Simulation summary

Ti₂TaB [Cmcm] was studied in r²SCAN, where its unscreened plasma energy of free electrons equals 3.17 eV, its least unscreened plasma energy over polarisations equals 2.16 eV, its lowest plasmon equals 20.12 eV, its sunlight absorbed by an opaque piece equals 43 %, its daylight through a 10 nm film equals 20 % and its width of hyperbolic range equals 0.00 eV. Ba2AgGa [P4/mmm] was studied in r²SCAN, where its mean Bader charge (Ba) equals 1.11 e, its mean Bader charge (Ag) equals -1.01 e and its mean Bader charge (Ga) equals -1.21 e.